Simulation summary

| Compound | Symmetry | Functional | Result |
|---|---|---|---|
| Sr₂Rh₄IrSb₃ | P4̄m2 | r2SCAN | bulk modulus B 113 GPa |
| YPd₈In₂ | C2/m | r2SCAN | average imaginary part of the interband relative permittivity (800–2500 nm) 41 |
| CaLaRhPt | Amm2 | r2SCAN | real part of the dielectric constant at a wavelength of 633 nm 2.4; absorptive part ε2 of the complex permittivity for 633 nm light 22 |
| Sc₅IrAg₄ | P4/mmm | r2SCAN | R at λ = 450 nm 35 %; R at λ = 550 nm 34 %; R at λ = 633 nm 47 %; R at λ = 650 nm 49 % |
| In₃ZrCl₇ | Cm | HSE06 | calculated electronic band gap 2.53 eV |
| Zr₂Cr₄Zn₃C₃ | C2/c | r2SCAN | volume per atom 12.6 A^3/atom |
| Ba₂Au₂BiSb | P6̄m2 | r²SCAN+rVV10 | N_5d(EF) of Ba in states/(eV·Ba atom) 0.019; N_5d(EF) of Au in states/(eV·Au atom) 0.013; N_6s(EF) of Bi in states/(eV·Bi atom) 0.003; N_6p(EF) of Bi in states/(eV·Bi atom) 0.067; N_5s(EF) of Sb in states/(eV·Sb atom) 0.009; N_5p(EF) of Sb in states/(eV·Sb atom) 0.034 |
| RbFeZrSe₃ | P2₁/m | r²SCAN+rVV10 | electron effective mass along b 0.35 mₑ; electron effective mass along a 3.6 mₑ; out-of-plane (⊥ ab) electron effective mass m* 44 mₑ |
| Lu2NiTiO6 | R-3 | r²SCAN+U | heat of formation -3.15 eV atom⁻¹ |
| Ti₂Cr₄Al₃C₃ | C2/c | r2SCAN | C44 127 GPa; C55 126 GPa; C66 134 GPa; C15 0.8 GPa; C25 -0.1 GPa; C35 -3.1 GPa |
| Ag2FeBr4 | I-42m | r²SCAN+U+rVV10 shifted to the HSE06 gap | E_onset (direct absorption, α = 1/μm) 3.28 eV; calculated offset of the absorption onset above the band gap 0.49 eV; E_onset (direct absorption, α = 10/μm) 3.86 eV; direct absorption coefficient at 589 nm 0.00 per μm; η_max of an ideal 0.5 μm thick solar cell (direct transitions only) 2.0 % |
| Na₂In₂B₂P₄O₁₆(OH)₂ | P2₁/c | r2SCAN | principal EFG component Vzz at the Na site -0.69 ×10²¹ V/m²; ηQ(Na) 0.47; modulus of the sodium nuclear quadrupole coupling e²Qq/h 1.73 MHz; highest ν_NQR(Na) 0.893 MHz; principal EFG component Vzz at the In site 2.85 ×10²¹ V/m²; ηQ(In) 0.80 |
| RbSb₂Br₇ | P1̄ | r²SCAN+rVV10 | average QTAIM charge of Rb 0.88 e; average QTAIM charge of Sb 1.41 e; average QTAIM charge of Br -0.53 e |
| Y₂Ni₄ZnP₃ | P4̄m2 | r2SCAN | N_4d(EF) of Y in states/(eV·Y atom) 0.46; N_3d(EF) of Ni in states/(eV·Ni atom) 0.49; N_3d(EF) of Zn in states/(eV·Zn atom) 0.014; N_3p(EF) of P in states/(eV·P atom) 0.26 |
| Ti₅Nb₅Sn₆ | Amm2 | r2SCAN | average QTAIM charge of Ti 1.02 e; average QTAIM charge of Nb 0.49 e; average QTAIM charge of Sn -1.26 e |
| Na2SiO2(OH)2·5H2O | P21 | r²SCAN+rVV10 | electron band mass 0.51 mₑ |